First-principles data

Within DFT (r2SCAN), Ac3NiAl2O9 (space group P-3m1) is found to have an avg. spin mag. moment per Ni (own + induced) of 1 μB.

Within r2SCAN shifted to the HSE06 gap, HfLi2S3 (space group #12) is found to have a refractive index n for 589 nm light polarised normal to (001) of 2.56, a real part of the refractive index for E ∥ b at 589 nm of 2.73 and a real part of the refractive index for E ∥ a at 589 nm of 2.73.

Within r2SCAN + SOC, TaCaKS4 (space group #11) is found to have a spin splitting of the valence band of 0.00 meV, a k-linear spin-splitting coefficient of the valence band of 0.00 eV Å, a spin-orbit-induced spin splitting in the conduction band of 0.00 meV and a conduction band spin splitting parameter αc of 0.00 eV Å.

BaSr2B2O6 (space group #12) was studied in DFT (r2SCAN), where its modulus of elasticity in shear equals 27.8 GPa, its Young modulus equals 70.1 GPa, its Poisson's ratio equals 0.26, its mass density equals 4.47 g/cm³, its bulk modulus equals 39.8 GPa and its universal anisotropy index A^U equals 4.4.

BeTl2GeTe4 (space group #121) was studied in r2SCAN+rVV10, where its nearest-neighbour bond length d(Be–Te) equals 2.50 angstrom, its nearest-neighbour bond length d(Ge–Te) equals 2.60 angstrom and its first-neighbor distance r(Tl–Tl) equals 3.31 angstrom.

Within r2SCAN+U, Ce2AlVO6 (space group P21/c) is found to have an absolute difference between majority- and minority-spin VBM energies of 2.66 eV and a CBM offset between the two spin channels of 1.11 eV.

Within r2SCAN+U, ZnNiHfO4 (space group Imma) is found to have a stiffness matrix element C44 of 83.0 GPa, a stiffness matrix element C55 of 69.8 GPa and a stiffness matrix element C66 of 51.8 GPa.

Ga2RuLa (space group #62) was studied in DFT (r2SCAN), where its real permittivity ε′ at 633 nm equals 8.7 and its imaginary part of the dielectric function at 633 nm equals 23.

USm2Se5 (space group #62) was studied in r2SCAN+rVV10, where its Bader volume averaged over Sm sites equals 18.4 Å3, its Bader volume averaged over U sites equals 19.8 Å3 and its Bader volume averaged over Se sites equals 28.7 Å3.

FeSrB (space group #129) was studied in r2SCAN+rVV10, where its 3d orbital population per Fe atom (occupied states) equals 6.9, its barycentre of the filled part of the Fe 3d band referenced to the Fermi energy equals -2.42 eV, its 2p orbital population per B atom (occupied states) equals 2.8 and its barycentre of the filled part of the B 2p band referenced to the Fermi energy equals -3.19 eV.

W2Ga3Al4 (space group C2/m) was studied in DFT (r2SCAN), where its real permittivity ε′ at 633 nm equals 15 and its imaginary part of the dielectric function at 633 nm equals 20.

Within DFT (r2SCAN), TiPt5Zn2 (space group I4/mmm) (remark: metallic, and in good metals electrons carry most of the heat) is found to have a Pugh's ratio B/G of 2.57, a longitudinal sound velocity vL of 4.55 km s⁻¹, a S-wave velocity VS of 2.30 km s⁻¹, an average speed of sound of 2.58 km s⁻¹, a Debye temperature of 314 K and a minimum lattice thermal conductivity κ_min of 0.85 W/(m K).

Ga2CoSe4 (space group #164) was studied in r2SCAN+rVV10, where its Im ε_inter at ħω = 3 eV equals 5.8 and its Im ε_inter at ħω = 5 eV equals 11.

Pd2LaGeP (space group #107) was studied in DFT (r2SCAN), where its L* value equals 74, its CIE a* equals -3, its b* coordinate in CIELAB colour space equals 4 and its chroma C* equals 5.

Mg5Au4Al4 (space group I4/m) was studied in DFT (r2SCAN), where its optical absorption per unit volume of a small spherical particle in water between 400 and 700 nm equals 11 μm²/μm³ and its optical absorption per unit volume of a small spherical particle in water between 700 and 1350 nm equals 2.3 μm²/μm³.

Within r2SCAN+rVV10, ZnCaSrSb2 (space group #36) is found to have a theoretical minimum direct energy gap of 0.69 eV and a theoretical electronic band gap Eg with SOC included of 0.25 eV.

Y6MgAl3 (space group P21/m) was studied in DFT (r2SCAN), where its stiffness matrix element C44 equals 25.8 GPa, its stiffness matrix element C55 equals 20.6 GPa, its stiffness matrix element C66 equals 36.4 GPa, its stiffness matrix element C15 equals -11.6 GPa, its stiffness matrix element C25 equals 7.1 GPa and its stiffness matrix element C35 equals 4.0 GPa.

BiScF6 (space group R-3) was studied in DFT (r2SCAN), where its modulus of elasticity in shear equals 13.5 GPa, its Young modulus equals 23.7 GPa, its Poisson's ratio equals -0.12, its mass density equals 4.33 g/cm³, its bulk modulus equals 3.1 GPa and its universal anisotropy index A^U equals 9.9.

Within r2SCAN shifted to the HSE06 gap, RbPN2 (space group #15) is found to have a zero-frequency electronic refractive index of 1.75, an ε∞ of 3.07, a n(589 nm) of 1.77, a birefringence Δn at long wavelengths of 0.127, a birefringence at 589 nm of 0.133 and an Abbe number (νd) of 49.

Within DFT (r2SCAN), Sc6Ni13Ga4 (space group Im-3m) is found to have an average volume per atom of 13.8 Å3/atom.

Cu2Bi2LaO4Se2 (space group #139) was studied in r2SCAN+rVV10, where its average volume per atom equals 17.4 Å3/atom.

Within DFT (r2SCAN), Fe2GdAsN (space group #63) is found to have a Bader volume averaged over Gd sites of 15.7 Å3, a Bader volume averaged over Fe sites of 11.6 Å3, a Bader volume averaged over As sites of 19.4 Å3 and a Bader volume averaged over N sites of 13.1 Å3.

NpAgSr2S5 (space group #36) was studied in DFT (r2SCAN), where its E above hull equals 69 meV atom⁻¹, its cohesive energy equals 4.54 eV per atom, its mass density equals 5.14 g/cm³ and its ΔHf (incl. SOC) equals -1.701 eV per atom.

RhBa2P (space group #38) was studied in r2SCAN+rVV10, where its reflectance at a wavelength of 450 nm equals 44 %, its reflectance at a wavelength of 550 nm equals 41 %, its reflectance at a wavelength of 633 nm equals 42 % and its reflectance at a wavelength of 650 nm equals 44 %.